Simulation summary

| crystal | symmetry | system | method | remark | result |
|---|---|---|---|---|---|
| second intermediate in the aqueous cleavage of the B-O bond of B(OH)2-OPO(OH)2 (a cluster model of borophosphosilicate glass) by water (helped by H3PO4) | - | 3 further explicit waters, etchant at 1 mol/L, associative path; at this point: adduct | ωB97M-V/SMD//B3LYP-D4 | - | bond order (Wiberg) of the B–O linkage to the departing fragment 0.71; IAO-derived charge of the boron center 0.90 e; IAO charge on the leaving O -0.86 e |
| Nb$_{2}$SnC MAX phase | P6$_{3}$/mmc, hexagonal | relaxed using the r2SCAN functional | GGA-PBEsol | - | ρ₀λ product along a (constant mean free path approximation) 9.65 ×10⁻¹⁶ Ω m²; ρλ along the c axis at constant λ 17.4 ×10⁻¹⁶ Ω m²; constant-mean-free-path ρλ (harmonic mean over the three principal axes) 11.3 ×10⁻¹⁶ Ω m² |
| bare Ge(001)-2×1 surface | - | reaction SiH4(g) → SiH3* + H* (dissociative adsorption; SiH3 goes to the P atom and H to the Ge atom) at the two atoms of one dimer (bare Ge and bare P), 2.56 nm² simulation cell | HSE06-D3(BJ)//r2SCAN+rVV10 | not checked against measurements; its electronic state is in doubt | ΔE$_{ads}$ before reaction (negative if bound) -0.55 eV; overall reaction energy, from the separated reactants to the product -1.48 eV |
| hydroxylated α-Al$_{2}$O$_{3}$(0001) (15.3 bridging OH/nm²) | - | surface O atom (bonded to 2 Al, and to Hf of the adsorbate; accepting an H bond from O; level with the adsorbate-free surface's top heavy atom) beside the adsorbed product of the step O-H* + Hf(OtBu)4 → O-Hf(OtBu)3* + tBuOH, adsorbed at an areal density of 0.73/nm² | r2SCAN+rVV10 | the product may have lower forms | d$_{min}$(O–Al) 1.80 Å; length of the longest oxygen–aluminum bond 1.89 Å; O(surface)-Hf(adsorbate) bond distance 2.07 Å; H-bond distance as acceptor, measured to the H on the donor O 2.24 Å |
| a 3-atom Ir cluster on Si(111), with one CH3 on each top Si atom | - | lowest flat-lying form | r2SCAN+rVV10 | may include a change of the surface itself; the flat form may be barely stable, or a saddle | shortest Ir-Ir bond length in the cluster 2.21 Å; min. distance to a surface hydrogen atom 2.21 Å; net atomic charge summed over the cluster, Bader method -0.05 e; sum of the Hirshfeld spin moments of the cluster atoms 1.1 Bohr magnetons; adhesion energy of the cluster to the support, without cluster relaxation energy (positive = attractive) 0.64 eV |
| isolated neutral H–Os atom pair | - | lowest-energy state found, classical scattering from the repulsive branch, Os incident on H at rest, as a function of laboratory energy | scalar-relativistic r2SCAN | not checked against measurements | nuclear contribution to the stopping cross section at 18972 eV 235 eV Å²; nuclear contribution to the stopping cross section at 56916 eV 352 eV Å²; nuclear contribution to the stopping cross section at 189720 eV 456 eV Å²; nuclear contribution to the stopping cross section at 569161 eV 506 eV Å² |
| Al$_{2}$Ca | Fd-3m, cubic | Al_Ca-V_Ca pair | r²SCAN | not checked against measurements | binding energy E$_{b}$ (positive means attraction) for Ca vacancy and Al on Ca's site 0.02 eV |
| Ni(CH$_{2}$CHCH$_{2}$)$_{2}$/Ni(111) | - | - | rev-vdW-DF2 | this method missed its lab check | adsorption energy ΔE$_{ads}$ (exothermic negative) -2.07 eV; formation energy (reference species: Ni(s), CH$_{4}$(g), H$_{2}$(g)) 5.24 eV |
| gaseous ZrCpF2 | - | name: (cyclopentadienyl)difluorozirconium | binary-encounter-Bethe (BEB) theory on Hartree-Fock orbitals with an ωB97M-V threshold | not checked against measurements; Hartree-Fock's electronic state may differ from DFT's | total electron-impact ionization cross section at 50 eV 14.4 Å²; total electron-impact ionization cross section at 70 eV 15.7 Å²; total electron-impact ionization cross section at 100 eV 15.7 Å²; total electron-impact ionization cross section at 200 eV 13.0 Å²; total electron-impact ionization cross section at 500 eV 7.95 Å²; total electron-impact ionization cross section at 1000 eV 4.91 Å² |
| one nickel atom incorporated on the silicon sublattice of ScSi at 2.1 Å below the scandium-terminated (010) face | - | axes c < a < b | RPBE on rescaled rev-vdW-DF2 geometries | the same calculation in rev-vdW-DF2 missed its lab check on pure metals; reference state: run without spin, though it may be magnetic | impurity segregation energy, E(this site) − E(same site type 5.4 Å deep) -0.21 eV |
| bond-breaking step MoBr$_{4}$* → MoBr$_{3}$* + Br* on bromine-precovered molybdenum (110), 5.3 Br nm⁻² | - | periodic surface cell of 1.12 square nanometres | optB88-vdW//rev-vdW-DF2 | this method puts whole depositions too far uphill; it may split as it lands; the layer rearranges into a higher form than its reference, and a lower one may exist | ΔE$_{rxn}$ (species adsorbed separately) -0.66 eV |
| oxygen vacancy near the interface of (0001)-oriented Al$_{0.25}$Ga$_{0.75}$N with Al$_{2}$O$_{3}$ | - | a-Al$_{2}$O$_{3}$/Al$_{0.25}$Ga$_{0.75}$N(0001) Ga-face, interface 1, 0.8 Å into the a-Al$_{2}$O$_{3}$ | HSE06 | one site in one model; shallow levels aren't counted; a nearby site is lower; a lower state of another sort isn't counted; a lower structure may be missing | energetically favoured charge state with E$_{F}$ at the top of the Al$_{0.25}$Ga$_{0.75}$N valence band 2 e; stable charge state for the Fermi level at the Al$_{0.25}$Ga$_{0.75}$N conduction band minimum 0.00 e |
| hydroxylated m-ZrO$_{2}$(-111) slab with 4.5 bridge-bonded OH per nm² of surface | - | surface Zr atom (bonded to 6 O, and to O of the adsorbate; 1.3 Å below the adsorbate-free surface's top heavy atom) beside the adsorbed product of the step O-Zr(NMe2)3* + H2O → O-Zr(NMe2)2(OH)* + HNMe2 (earlier: Zr(NMe2)4 binds at O-H and loses NMe2 as HNMe2), adsorbed at an areal density of 0.75/nm² | r2SCAN on r2SCAN+rVV10 geometries | the product may have lower forms | Bader atomic charge q(Zr) in the electronic ground state 2.68 e; Q$_{Bader}$ of Zr (final state, incl. core-hole charge) 2.73 e |
| Cu$_{2}$O(100) model of the Cu native oxide, with 5.6 bridging OH sites per nm² | - | reaction Mo(NMe2)4 → Mo(NMe2)3* + NMe2* (with further changes of bonds; Mo(NMe2)4 = tetrakis(dimethylamido)molybdenum), 1.43 nm² periodic slab model | rev-vdW-DF2//r2SCAN+rVV10 | r2SCAN+rVV10 missed its lab check on barriers; a lower path may exist; its electronic state is in doubt | E$_{a}$ from the adsorbed state 0.82 eV; apparent activation energy relative to the separated reactants -0.05 eV |
| Cu segregated at the Σ9 (221)[1-10] symmetric tilt grain boundary in fcc Rh | - | A = 0.87 nm² per solute | RPBE | the same calculation in r2SCAN missed its lab check | segregation energy at the preferred site with respect to the substitutional position in bulk Rh (negative = exothermic) -0.11 eV |
| amorphous multicomponent oxide with In, Ga and Zn cations in a mole ratio of 1:3:2 | - | O atom (bonded to 2 Ga and 1 Zn; 3.73 Å from the defect) at an O vacancy holding one H (charge -1; as H on metal; the missing O was bonded to 1 Ga and 3 Zn; nearest metals Ga at 1.6 Å, Zn at 1.6 Å, Ga at 2.0 Å, Ga at 3.2 Å and Ga at 3.3 Å) | r²SCAN | such values missed their lab check; a learned potential made the glass; it may ionize in a larger cell; metals trap two of the electrons, and in HSE06 such forms are almost never as stable as charge +1 | C_Q (e²qQ/h) of ¹⁷O 5.14 MHz; EFG asymmetry parameter η 0.33 |